First-principles data

| crystal | symmetry | system | functional | remark | result |
|---|---|---|---|---|---|
| Sr2RuAlO6 | Fm-3m | +1% biaxial strain in the (001) plane | r²SCAN | not the ground state | largest spin moment on one atom 1.967 μB; energy relative to the unstrained cell 2.235 meV/atom; mean in-plane stress, positive in tension 3.317 GPa |
| CeCdPO | R-3m | - | GGA-PBEsol | - | volume 18.8 Å³/atom |